Calculated properties

AlN, point defect Hg_Al, charge 0, spin 1/2, about C3v symmetry, nucleus: N with 4 Al at 1.89 Å, 2.86 Å from the atom with the most spin, mean of 3 alike by PBEsol on HSE06 geometries => ¹⁴N Fermi contact hyperfine constant 2.02 MHz, axial part b of the ¹⁴N hyperfine interaction (A∥ = a_iso + 2b) 2.20 MHz, quadrupolar coupling constant CQ for nitrogen-14 -0.09 MHz, net unpaired spin inside the atomic Voronoi polyhedron 0.041 electrons